Ti3Co5B2 (#127) | PBE | ρ 7.03 g/cm³ | atomisation energy per atom 5.91 eV atom⁻¹ | total DOS at the Fermi energy 0.64 per eV per atom
YbNiSi2 (#63) | r2SCAN | formation enthalpy -0.7 eV atom⁻¹
LiSrP (#62) | PBE | average volume per atom 22 Å^3/atom
BaPa2TiN5 (#71) | r2SCAN | ρ 9.03 g/cm³ | decomposition energy (negative if stable) 39 meV atom⁻¹ | atomisation energy per atom 6.57 eV atom⁻¹ | total DOS at the Fermi energy 0.36 per eV per atom